| Formula | Case | Method | Remark | log10 k at 100 °C (high-pressure limit, k in cm³ molecule⁻¹ s⁻¹) | log10 k at 200 °C (high-pressure limit, k in cm³ molecule⁻¹ s⁻¹) | log10 k at 300 °C (high-pressure limit, k in cm³ molecule⁻¹ s⁻¹) | log10 k at 400 °C (high-pressure limit, k in cm³ molecule⁻¹ s⁻¹) |
|---|---|---|---|---|---|---|---|
| gas-phase silylation Co(acac)2 + Si2H6 → Co(SiH3)(acac) + SiH3OC(CH3)(CHC(CH3)(O)) | acac: acetylacetonate | transition-state theory with Eckart tunneling on PW6B95-D3(BJ)//ωB97X-D3(BJ) | not checked against measurements | -30.2 | -27.0 | -24.8 | -23.3 |
| gas-phase protolysis MgCp2 + HCl → MgCpCl + CpH | - | transition-state theory with Eckart tunneling on PW6B95-D3(BJ)//ωB97X-D3(BJ) | the same calculation in ωB97M-V missed its lab check on rates; a lower saddle may exist | -15.5 | -14.8 | -14.3 | -13.9 |
| gas-phase reaction between MoOCl₄ and H₂S yielding the addition product Mo(OH)(SH)Cl₄ | - | transition-state theory with Eckart tunneling on CCSD(T)//ωB97X-D3(BJ) | not checked against measurements; may be far slower at low pressure; its basis overbinds saddles with such heavy atoms, so the barrier is probably too low | -32.3 | -28.4 | -25.7 | -23.9 |
| vapor-phase oxidative addition (OA) step RhCl₃ + GeH₄ → RhH(GeH₃)Cl₃ | - | transition-state theory with Eckart tunneling on ωB97M-V//ωB97X-D3(BJ) | this method missed its lab check on rates; a ground state's spin is unsure; part of the path wasn't followed, so the barrier may be higher; overstated, as the saddle lies below the reactants; may be far slower at low pressure | -9.7 | -10.2 | -10.7 | -11.0 |
| bimolecular gas-phase exchange Ti(CH₃)Cl₃ + SiH₂Cl₂ → TiH(CH₃)Cl₂ + SiHCl₃ | - | transition-state theory with Eckart tunneling on PBE0-D3(BJ)//ωB97X-D3(BJ) | not checked against measurements | -30.1 | -26.9 | -24.8 | -23.3 |
| gas-phase reaction between MoO₂Br₂ and HBr yielding the addition product MoO(OH)Br₃ | - | transition-state theory with Eckart tunneling on PBE0-D3(BJ)//ωB97X-D3(BJ) | not checked against measurements; part of the path wasn't followed, so the barrier may be higher; may be far slower at low pressure | -20.0 | -18.7 | -17.8 | -17.1 |
| protolytic elimination of HF from MoCl₃F₃ + HCl to form MoCl₄F₂ in the gas phase | - | transition-state theory with Eckart tunneling on PBE0-D3(BJ)//ωB97X-D3(BJ) | the same calculation in ωB97M-V missed its lab check on rates | -24.6 | -22.3 | -20.7 | -19.6 |
| protolytic elimination of HCl from MoCl₅ + HBr to form MoBrCl₄ in the gas phase | - | transition-state theory with Eckart tunneling on PBE0-D3(BJ)//ωB97X-D3(BJ) | the same calculation in ωB97M-V missed its lab check on rates | -15.0 | -14.7 | -14.5 | -14.3 |
| the gas-phase ligand exchange SiH(OCH3)3 + AlH3 → SiH2(OCH3)2 + AlH2(CH3O) | - | transition-state theory with Eckart tunneling on CCSD(T)//ωB97X-D3(BJ) | not checked against measurements; overstated, as the saddle lies below the reactants | -9.9 | -10.7 | -11.3 | -11.6 |
| gas-phase protonolysis SiH₂(N(CH₃)₂)(OH) + H₂O → SiH(N(CH₃)₂)(OH)₂ + H₂ | - | transition-state theory with Eckart tunneling on PW6B95-D3(BJ)//ωB97X-D3(BJ) | the same calculation in ωB97M-V missed its lab check on rates | -30.5 | -27.2 | -24.9 | -23.3 |
| gas-phase ligand exchange between V(N(CH₃)₂)4 and Si₂H₆ yielding VH(N(CH₃)₂)3 and CH₃N(CH₃)SiH₂SiH₃ | - | transition-state theory with Eckart tunneling on PW6B95-D3(BJ)//ωB97X-D3(BJ) | not checked against measurements | -21.7 | -20.4 | -19.5 | -18.9 |
| vapor-phase oxidative addition (OA) step IrCl₃ + H₂O → IrH(OH)Cl₃ | - | transition-state theory with Eckart tunneling on ωB97M-V//ωB97X-D3(BJ) | this method missed its lab check on rates; may be far slower at low pressure; the pair may be trapped as a complex; strong spin-orbit coupling is left out | -22.9 | -20.9 | -19.6 | -18.6 |